* Ni₁₂GeSb₃ (space group #123): r2SCAN meta-GGA reflectance at 450 nm 48 %, reflectance at 550 nm 60 %, reflectance at 633 nm 66 %, reflectance at 650 nm 67 %
* RbTl₂PbBr₅ (space group #71): r²SCAN+rVV10 theoretical lowest direct energy gap with spin–orbit effects 2.05 eV
* Pd5Ge2 (space group C2/c): r2SCAN meta-GGA atomic volume 15.4 A^3/atom
* LiCeTe2 (space group R-3m): r²SCAN+rVV10 electron effective mass m* 1.30 m₀
* C₁₈H₁₄ClF₃O₂ (space group #4): r²SCAN+rVV10 shifted to the HSE06 gap zero-frequency electronic refractive index 1.70, ion-clamped dielectric constant 2.90, n(589 nm) 1.74, Δn(λ → ∞) 0.241, birefringence (λ = 589 nm) 0.274, Abbe number (νd) 27
* Zr₂SnN (space group #194): r2SCAN meta-GGA EFG Vzz (Zr) 2.20 ×10²¹ V/m², ηQ(Zr) 0.00, abs(CQ) for Zr 9.36 MHz, max. NQR freq. (Zr) 2.81 MHz, EFG Vzz (Sn) -27.3 ×10²¹ V/m², ηQ(Sn) 0.00
* RuSi4P4 (space group P1): r2SCAN meta-GGA electron effective mass for density of states calculations 0.96 m₀, Nc at 300 K 2.4e+19 cm⁻³, energy difference between the first and second conduction bands 0.16 eV, effective mass of holes 1.2 m₀, effective hole mass for density of states calculations 1.4 m₀, NV (300 K) 4.2e+19 cm⁻³
* Mg2Au9 (space group C2/m): r2SCAN meta-GGA single-crystal elastic constant C11 177 GPa, single-crystal elastic constant C12 121 GPa, single-crystal elastic constant C13 103 GPa, single-crystal elastic constant C22 165 GPa, single-crystal elastic constant C23 118 GPa, single-crystal elastic constant C33 185 GPa
* Ca₂Pd₉Ga₃ (space group #15): r2SCAN meta-GGA Bader partial charge averaged over Ca sites 1.41 e, Bader partial charge averaged over Pd sites -0.48 e, Bader partial charge averaged over Ga sites 0.50 e
* Ca₂MgPt₄Ga₃ (space group #115): r2SCAN meta-GGA DOS at EF with SOC 0.37 per eV per atom
* C₉H₁₂O₅ (space group #2): r²SCAN + SOC spin splitting ΔEVB 0.00 meV, k-linear spin-splitting coefficient of the valence band 0.00 eV Å, conduction-band spin splitting 0.00 meV, spin-splitting parameter α of the conduction band 0.00 eV Å
* Sr₂LaAl₂O₇ (space group #139): r2SCAN meta-GGA theoretical total gap width in the non-metallic spin channel 4.92 eV